niobium pentoxide in #10 was studied in PBE, where its shortest Nb–X distance (X any atom) equals 1.903 Å.